Calculated properties

Formula	Symmetry	System	Theory	Remark	Result
SnIrO4	Cmmm, #65	-	DFT (PBE)	-	electronic DOS in a window of about ±0.2 eV centered on the Fermi energy 0.452 states/eV per atom; DOS spin polarization near E_F -7.04 %; largest atomic spin magnetic moment 0.320 Bohr magnetons
ordered W0.5Mo0.5Si2 (1 0 0)	C2/m, #12	slab thickness = 3.9 Å	DFT (PBEsol)	-	electronic DOS in a window of about ±0.2 eV centered on the Fermi energy 1.135 states/eV per atom
WNb	Cmmm, #65	-	DFT (PBE)	-	electronic DOS in a window of about ±0.2 eV centered on the Fermi energy 0.610 states/eV per atom; mean Fermi velocity ⟨v_F⟩ 7.654 10⁵ m/s
rock-salt AlAs	Fm-3m	-	DFT (PBE)	-	electronic DOS in a window of about ±0.2 eV centered on the Fermi energy 0.399 states/eV per atom; mean Fermi velocity ⟨v_F⟩ 7.529 10⁵ m/s
CrWNb2N2	P4mm, #99	-	DFT (r2SCAN)	-	electronic DOS in a window of about ±0.2 eV centered on the Fermi energy 0.312 states/eV per atom
NiCoFe (11-20)	P3m1, #156	slab thickness = 4.9 Å	DFT (r2SCAN)	-	electronic DOS in a window of about ±0.2 eV centered on the Fermi energy 0.848 states/eV per atom; DOS spin polarization near E_F -67.15 %; largest atomic spin magnetic moment 3.139 Bohr magnetons
NbSSe	R3m	-	LDA (VWN)	-	electronic DOS in a window of about ±0.2 eV centered on the Fermi energy 0.889 states/eV per atom; mean Fermi velocity ⟨v_F⟩ 2.325 10⁵ m/s
iron selenide	P4/nmm, #129	-	DFT (PBE)	doubtful	electronic DOS in a window of about ±0.2 eV centered on the Fermi energy 0.751 states/eV per atom; mean Fermi velocity ⟨v_F⟩ 2.509 10⁵ m/s
AlCr2As	P21, #4	-	DFT (PBE)	doubtful	electronic DOS in a window of about ±0.2 eV centered on the Fermi energy 0.777 states/eV per atom; DOS spin polarization near E_F 12.26 %; largest atomic spin magnetic moment 1.797 Bohr magnetons
PtFe	-	(110) film, about 8 Å thick, with Mn for the outermost Fe	WC	-	electronic DOS in a window of about ±0.2 eV centered on the Fermi energy 0.824 states/eV per atom; DOS spin polarization near E_F -30.68 %; largest atomic spin magnetic moment 4.091 Bohr magnetons
Ni5Pd2	C2/m, #12	-	revPBE	-	electronic DOS in a window of about ±0.2 eV centered on the Fermi energy 1.517 states/eV per atom; DOS spin polarization near E_F -76.72 %; largest atomic spin magnetic moment 0.705 Bohr magnetons
WTaS2Te2	Cm, #8	-	vdW-DF-cx	-	electronic DOS in a window of about ±0.2 eV centered on the Fermi energy 0.692 states/eV per atom